DFT results

We ran LAK on orthorhombic ZnMgHg4Se4Te2 (space group C222, orthorhombic) (remark: doubtful: it includes the strain energy of another functional's geometry) and found that its energy relative to the composition-weighted average of Hg2ZnSe2Te and Hg2MgSe2Te in their I-4m2 forms is -0.028 meV/atom.